[DFT-r2SCAN] non-crystalline InGaZnO4 formed by cooling at 3 kelvin per picosecond, O atom (bonded to 2 Ga and 1 Zn; 3.51 Å from the defect) at interstitial H (charge -1; as H on metal; nearest metals In at 1.8 Å, Zn at 2.5 Å, Ga at 2.9 Å, In at 3.1 Å and Ga at 3.1 Å) (remark: not checked against measurements; a learned potential made the glass; usually not the lowest form at this charge; includes a lasting rearrangement of the glass; without the cell's charged background, about 0.2 eV higher per unit of positive charge; with the core hole its sign may differ): initial-state ΔBE(O 1s) vs. the O mean in the defect-free film = -0.08 eV, initial-state ΔBE(O 1s) vs. the same atom without the defect = 0.03 eV
[DFT-r2SCAN] glassy Ga2O3, O atom (bonded to 3 Ga; 3.68 Å from the defect) (the lower in shift of 2 such) at an O vacancy (charge 0; the missing O was bonded to 4 Ga; nearest metals Ga at 2.0 Å, Ga at 2.1 Å, Ga at 2.3 Å, Ga at 2.3 Å and Ga at 3.1 Å) (remark: not checked against measurements; a learned potential made the glass; with the core hole its sign may differ): initial-state ΔBE(O 1s) vs. the O mean in the defect-free film = -0.87 eV, initial-state ΔBE(O 1s) vs. the same atom without the defect = -0.07 eV